{"compound": "K5AgO2Se", "space_group": "P4/mmm", "system": "+2% uniaxial strain along [001], other dimensions held", "method": "HISS", "calculated smallest direct gap [eV]": 3.318, "hole mass (harmonic mean over directions) [m_e]": 1.615}
{"compound": "UPb3", "space_group": "P4/mmm", "method": "DFT (PBEsol)", "lattice constant a [Å]": 4.741, "lattice constant c [Å]": 4.728, "density [g/cm³]": 13.43, "mean distance to the nearest neighbour [Å]": 3.348, "expt.": "UPb3 (AuCu3 type, Pm-3m): density 12.98 g/cm³ (calculated from X-ray lattice constant)"}